Formula & Functional & Elastic constant C33 [GPa] & Elastic constant C44 [GPa] & Elastic constant C66 [GPa] \\
\hline
monazite lanthanum orthophosphate & AM05 & 160 & 44.3 & 45.1 \\
orthorhombic cesium lead tribromide & r²SCAN+D4 & 20.1 & 6.1 & 7.2 \\